DFT results

* amorphous SiO2 with 4.1 F per nm², ligand transfer F* + SiHCl(CH3)2 → H* + SiFCl(CH3)2, which hands H to a top Si atom (originally bonded to 3 O and 1 F), 1.45 nm² cell: HSE06-D3(BJ)//r2SCAN+rVV10 (remark: not checked against measurements; one patch of a glass that a learned potential made; the surface is metastable, as it has a lower form) initial-state adsorption energy E_ads (negative values indicate binding) -0.55 eV, reaction energy from the separated reactants to the separated products -0.01 eV, reaction energy from the separated reactants to the adsorbed products, before desorption -0.45 eV, product desorption energy 0.44 eV
* monoclinic HfO2 (P21/c), Al on Hf's site next to Zr on Hf's site, charge 0, spin 1/2, about C1 symmetry: DD-PBE0 on HSE06 geometries (remark: a lower, rearranged state exists) total spin population on the Al atoms -0.01 electrons, total spin population on the Hf atoms -0.02 electrons, total spin population on the O atoms 1.03 electrons, total spin population on the Zr atoms 0.00 electrons
* wurtzite GaN (P63mc), Mg on Ga's site next to Mn on Ga's site, charge 0, spin 3/2, about Cs symmetry, nucleus: Ga with 4 N at 1.90 to 2.01 Å, 3.23 Å from the atom with the most spin, mean of 2 alike: DD-PBE0 on HSE06 geometries ⁶⁹Ga quadrupole coupling constant 18.6 MHz, Voronoi spin population of the atom 0.010 electrons
* tantalum disilicide (P6222), C40-structured: DFT-r2SCAN a 4.777 Å, unit-cell parameter c 6.555 Å; vs lab value: a = 4.773, c = 6.552 Å (CrSi2 type)
* diamond-cubic germanium (Fd-3m), substitutional bismuth dopant adjacent to a substitutional tin dopant (Bi_{Ge}–Sn_{Ge}), at the measured lattice, charge +1, atom: Sn with 3 Ge at 2.57 Å and 1 Bi at 2.81 Å, part of the defect: DFT-r2SCAN ground-state q_Bader(Sn) 0.30 e
* product-complex minimum on the gas-phase potential energy surface for the protolysis SiF3NH2 + NH3 → SiF2(NH2)2 + HF, S = 0: ωB97M-V//ωB97X-D3(BJ) (remark: not checked against measurements) relative enthalpy ΔH at 298 K (isolated reactants taken as zero) 36.9 kJ mol⁻¹
* atomic O adsorbed on Rh(100): rev-vdW-DF2 adsorbate net charge from Bader charge analysis -0.81 e, adsorbate-induced work function change, one adsorbate per 1.16 nm² 0.07 eV, largest harmonic frequency of the adsorbed species 381 cm^-1
* HfZrO4 (Pc), Sr on Hf's site next to Y on Hf's site, polar orthorhombic phase, Hf and Zr in alternate (001) planes, charge 0, spin 1/2, about C1 symmetry, nucleus: Hf with 7 O at 1.96 to 2.25 Å, 3.14 Å from the atom with the most spin: PBEsol on HSE06 geometries (remark: a lower, rearranged state exists; the isotropic part lacks core polarization) ¹⁷⁷Hf Fermi contact hyperfine interaction -5.20 MHz, dipolar ¹⁷⁷Hf hyperfine coupling constant T (A∥ = a_iso + 2T) -0.15 MHz
* amorphous In-Zn oxide (In:Zn = 5:1), O atom (bonded to 4 In; 3.12 Å from the defect) at an O vacancy (charge 0; the missing O was bonded to 1 In and 2 Zn; nearest metals Zn at 1.6 Å, Zn at 1.6 Å, In at 1.8 Å, In at 3.1 Å and In at 3.6 Å): DFT-r2SCAN (remark: not checked against measurements; a learned potential made the glass; with the core hole its sign may differ) O 1s binding energy shift without final-state effects, relative to the O average in the defect-free film 0.32 eV, initial-state contribution to the O 1s binding energy shift, referenced to the same atom with no defect present 0.00 eV
* hydroxylated α-Al2O3(0001) with 15.3 bridging OH per nm², reaction O-H* + O-B(OH)2* → (O)2B(OH)* + H2O (condensation; following O-H* + BCl3 → O-BCl2* + HCl and then O-BCl2* + H2O → O-BCl(OH)* + HCl and then O-BCl(OH)* + H2O → O-B(OH)2* + HCl; the grafted B is bonded to one O of the surface), cell area 1.37 nm²: r2SCAN+rVV10 (remark: not checked against measurements) energy barrier 1.76 eV, reverse barrier from the adsorbed products 0.41 eV
* clean Cu(100), O atom (bonded to H and C) of intact adsorbed HCOOH, θ = 0.99 nm⁻²: r2SCAN on r2SCAN+rVV10 geometries Bader atomic charge q(O) in the electronic ground state -1.22 e, net Bader charge of the core-ionized oxygen atom, core-hole charge included -0.82 e, Bader electrons gained by the adsorbate upon core-hole creation (overestimates the charge transfer) 0.70
* zinc-blende gallium monoarsenide (F-43m), selenium-on-arsenic substitution adjacent to the arsenic vacancy (Se_{As}–V_{As}), spin-polarized, total moment 1 μB at charge state +1 and 0 μB at charge state 0: DFT-HSE06 (remark: one charge is never the lowest (negative U); from an extrapolated curve; such values missed their lab check) Franck–Condon relaxation energy in charge state +1 after a vertical transition from charge state 0 0.46 eV